TiNb$_{2}$Mo [Fm$\bar{3}$m], (110)-oriented surface, 9.1 Å film by GGA-PBEsol → density of states within about 0.2 eV of the Fermi level 1.439 states/eV per atom
La$_{4}$InCl$_{5}$ [P$\bar{1}$], S atom occupying a Cl lattice site (site 2 of 3), 1 in 20 by r²SCAN → density of states within about 0.4 eV of the Fermi level 0.481 states/eV per atom
Mg$_{2}$SnSiAs$_{4}$ [I$\bar{4}$] by MGGAC → mean electron mass 0.48 electron masses
Cu$_{2}$Ga$_{2}$S$_{3}$Te [C2], Zn atom occupying a Ga lattice site, 1 in 8 by GGA-PBEsol → calculated widest gap near the Fermi level 0.625 eV, calculated gap between filled and empty levels 0.000 eV
montebrasite (LiHAlPO₅), substitutional Ge impurity at the P site (Ge_{P}), 1 of 4 replaced by GGA-PBEsol → net spin moment of the cell 1 μB, largest spin moment on one atom 0.236 μB
L10 AuCu [P4/mmm], Mo substituting for Au, 1 in 16 by MACE-MPA-0 (machine-learned potential) → substitution energy 1.76 eV
Rh$_{3}$Co$_{7}$ [Amm2], (110)-oriented surface, 7.8 Å film by GAM → density of states within about 0.2 eV of the Fermi level 1.046 states/eV per atom, spin polarisation near the Fermi level -68.59 %, largest spin moment on one atom 2.031 μB
Au$_{5}$Cu$_{7}$ [C2/m] by r²SCAN → density of states within about 0.4 eV of the Fermi level 0.274 states/eV per atom
Ta$_{2}$CSeTe [P3m1], P atom occupying a C lattice site, 1 in 7 by rev-vdW-DF2 → substitution energy 0.45 eV
La$_{2}$AuCu$_{2}$ [P4/mbm], Cd atom occupying a Cu lattice site, 1 in 12 by TM (remark: doubtful: it includes the strain energy of another functional's geometry) → substitution energy 0.20 eV
copper indium disulfide (CuInS$_{2}$) [R3m], neutral Cu on the In site, 28-atom cell, from the pure elements by SevenNet-0 (machine-learned potential) → defect formation energy 0.48 eV
ZnVAlO$_{4}$ [Imma], neutral O vacancy (next to 2 Al, 1 V and 1 Zn), 28-atom cell by GGA-PBEsol → density of states within about 0.4 eV of the Fermi level 0.296 states/eV per atom, spin polarisation near the Fermi level 98.22 %, net spin moment of the cell 8 μB, largest spin moment on one atom 1.633 μB
SnGe$_{2}$SiSe$_{8}$ [P2], Sb atom occupying a Se lattice site (next to 1 Si and 1 Sn), 1 in 16 by HSE → calculated widest gap near the Fermi level 1.245 eV, calculated gap between filled and empty levels 1.245 eV, net spin moment of the cell 1 μB, largest spin moment on one atom 0.352 μB
ScZrGa4 [Imm2] by r2SCAN+SOC (remark: doubtful: it includes the strain energy of another functional's geometry) → energy of formation -0.64 eV per atom
RaCoO$_{6}$At [P312] by LDA → hole mass (harmonic mean over directions) 4.215 m_e
Sc4Te3Se [Pm-3m] by r²SCAN → energy of formation -1.36 eV per atom
FrCrSe$_{2}$ [R3m], (11$\bar{2}$0)-oriented surface, 3.9 Å film by r²SCAN → largest spin moment on one atom 3.252 μB
Pb4SeS2 [C2/m] by GGA-PBEsol → density 8.502 g/cm³, mean distance to the nearest neighbour 2.896 Å, lattice constant a 27.64 Å, lattice constant b 4.000 Å, lattice constant c 6.893 Å, β of the conventional cell 94.80 °
BaMn$_{2}$Bi$_{2}$ [I4/mmm], (101)-oriented surface, 8.6 Å film by GGA-PBEsol (remark: not the ground state) → work function 3.98 eV
iridium (Ir), substitutional Mo atom, 1 in 27 by MS1 → density of states within about 0.4 eV of the Fermi level 0.786 states/eV per atom
1T'-tantalum(IV) telluride [C2/m], Hf atom occupying a Ta lattice site (site 1 of 2), 1 in 9 by rev-vdW-DF2 → substitution energy -1.21 eV
Au1 Mn2 N1 [No. 166], V_N×, 28-atom simulation cell by r²SCAN → mean outward shift of the defect site's first shell of neighbours 0.033 Å, largest shift of a host atom 0.037 Å
lutetium sesquitelluride (Lu$_{2}$Te$_{3}$) [Fddd], (001)-oriented surface, 18.9 Å film by HSE → ionization potential 5.34 eV
alpha-iron disilicide, Re atom occupying a Si lattice site, 1 in 16 by GGA-PBEsol → density of states within about 0.4 eV of the Fermi level 0.483 states/eV per atom